Calculated properties

r2SCAN+rVV10 predicts that MoSeTe in P-6m2 (+1.5% [11-20]/[0001] shear strain) has an energy relative to the unstrained structure of 0.275 meV atom⁻¹ and a shear stress component of 0.250 GPa.

DFT-PBEsol predicts that CdS3SeZn3 in R3m (uniaxial [0001] strain of -0.5%) has an energy relative to the unstrained structure of 0.198 meV atom⁻¹ and a uniaxial tensile stress (negative in compression) of -0.480 GPa.

DFT-PBE gives Cu2O2Sr in I41/amd (-2% isotropic strain within the (110) plane) an energy relative to the unstrained structure of 5.294 meV atom⁻¹ and an average in-plane normal stress (+ tensile, − compressive) of -2.729 GPa.

DFT-PBE predicts that InGaAl2N4 in Cm (+1.6% biaxial strain in the (001) plane) has an energy relative to the unstrained structure of 5.417 meV atom⁻¹ and an average in-plane normal stress (+ tensile, − compressive) of 4.671 GPa.